Simulation summary

initially bare amorphous InGaZnO4, after adsorbing 12.0 H per nm², 1.16 nm² cell | r2SCAN+rVV10 (remark: a rebuilt layer, which a real surface needn't reach; one patch of a glass that a learned potential made) | mean Bader charge (added H bonded to 1 O): 0.61 e | mean H-O bond length (added H bonded to 1 O): 0.978 Å
ZnSe [F-43m, #216], shear displacement of 1/2[1-10] across the (111) slip plane, slip between the widely spaced atomic planes (shuffle) | HSE06 on r2SCAN geometries (remark: not checked against measurements) | unstable stacking fault energy (also relaxed sideways): 745 mJ/m²
a-Al₂O₃ with 7.2 surface OH sites per nm², band of the umbrella of CH3 bonded to Si (3 modes per cell) at the reacting site after the step O-H* + SiMe3(NMe2) → O-SiMe3* + HNMe2, simulation cell of 1.1 nm² | GGA-PBEsol (remark: not checked against measurements; one small patch, and a learned potential made the glass; the product may have lower forms) | infrared intensity (per cell, field normal to the surface): 38 km/mol
aqueous In-O scission with HCl as the etching species (In(OH)F(H₂O)-OIn(OH)₂(H₂O) cluster for In₂O₃), explicit solvation by 3 extra waters, 1 molar etchant in preassociated form, bond from metal to entering group formed first | ωB97M-V/SMD//B3LYP-D4 (remark: this method missed its lab check; the metal has fewer neighbors than in many solids, so may react far more easily than its film; the metal may hold too few waters; ωB97M-V's barriers on metals are below measured ones; forms with a further bridge, which can be much lower, were left out) | Gibbs energy barrier at 25 °C (largest rise from the reactants or any minimum reached first): 45.0 kJ/mol | log10 of the Eyring rate per bond in s⁻¹ (25 °C, 1 mol/L of preassociated etchant): 4.9
aqueous conversion of [Fe(OH)2(H2O)4] (octahedral, quintet) to [Fe(OH)2(H2O)3] (trigonal bipyramidal, quintet), equation balanced using liquid H2O | ωB97M-V/SMD//B3LYP-D4 with 12 explicit outer waters and a learned potential's vibrations (remark: not checked against measurements; unsure by about 10 kJ/mol) | standard Gibbs energy change at 25 °C: 2.0 kJ/mol
amorphous-phase Hf₂Si₂O₅N₂, reaction Si-N + H2O → Si-OH + H-N of one molecule with one Si-N bond, at one 1.69 Å bond picked as typical, with the attacked Si bonded to 3 O and 1 N, and the leaving N to 2 Si and 1 Hf at angles of 121° and 139° to the bond | transition-state theory on r2SCAN+rVV10 (remark: not checked against measurements; a learned potential made the glass; other bonds change too; the search is unsure in glasses with a metal; includes the molecule's move from another atom, where it may react more easily; the attacked bond doesn't fully break; no tunnelling or back reaction) | log10 of the rate constant in s⁻¹ (once the molecule is beside the bond, 400 °C): -3.5 | log10 of the rate constant in s⁻¹ (once the molecule is beside the bond, 900 °C): 3.7
bare Mo(110) slab, C atom (in C8H13Pt; bonded to H and 2 C, and to 3 Mo of the surface; one of 2 alike) of the adsorbed product of the step Pt(MeCp)Me3 → Pt(MeCp)Me2* + Me*, adsorbate coverage of 0.89 per nm² | r2SCAN ΔSCF on r2SCAN+rVV10 geometries (remark: not checked against measurements; the product may have lower forms) | core-level C 1s binding-energy shift (relative to C bonded to H, 2 C and Pt in gaseous Pt(MeCp)Me3, 1.43, 1.43 and 2.33 Å from its heavy neighbours, after adding the adsorbate-free surface's work function): -1.05 eV | initial-state part of the C 1s shift (relative to C bonded to H, 2 C and Pt in gaseous Pt(MeCp)Me3, 1.43, 1.43 and 2.33 Å from its heavy neighbours, after adding the adsorbate-free surface's work function): 1.48 eV | final-state (screening) part of the C 1s shift (relative to C bonded to H, 2 C and Pt in gaseous Pt(MeCp)Me3, 1.43, 1.43 and 2.33 Å from its heavy neighbours, after adding the adsorbate-free surface's work function): -2.53 eV
aqueous reaction of the OH⁻ ion with ZrF₃-NHZr(OH)₃ (a model cluster for the oxidised surface of zirconium nitride) that breaks the Zr–N bond, explicit solvation by 3 extra waters, 1 molar etchant, hydrolytic mechanism | PBE0-D3(BJ)/SMD//B3LYP-D4 (remark: this method missed its lab check; the metal has fewer neighbors than in many solids, so may react far more easily than its film; the metal may hold too few waters; ωB97M-V's barriers on metals are below measured ones; forms with a further bridge, which can be much lower, were left out) | Gibbs energy barrier at 25 °C (largest rise from the reactants or any minimum reached first): 39.1 kJ/mol | log10 of the Eyring rate per bond in s⁻¹ (25 °C, 1 mol/L of etchant): 5.9
Ti3 adsorbed on single-layer 1T-HfS₂, unreacted with the surface | rev-vdW-DF2 (remark: the same calculation in r2SCAN+rVV10 missed its lab check) | energy of the heaped or upright form less the flat-lying form: 2.52 eV
H₂O on α-cristobalite SiO₂ (101) with 4.9 F per square nanometre, 0.61 intact molecules per nm² | CCSD(T)-corrected RPA+rSE//r2SCAN+rVV10 (remark: not checked against measurements) | adsorption energy (negative if bound): -0.28 eV
adsorbed PH₃ on Al-terminated RuAl(100) | rev-vdW-DF2 (remark: this method missed its lab check on binding energies) | harmonic free energy of adsorption at 10 Pa (200 °C): 0.47 eV | harmonic free energy of adsorption at 10 Pa (300 °C): 0.73 eV | harmonic free energy of adsorption at 10 Pa (400 °C): 0.98 eV
I⁻ + RhI₂⁺ (rearranged) ion-pair channel of gas-phase RhI₃ under electron impact | r2SCAN-D4//ωB97X-D3(BJ) (remark: not checked against measurements; a ground state's spin is unsure) | thermochemical threshold energy at 0 K: 7.77 eV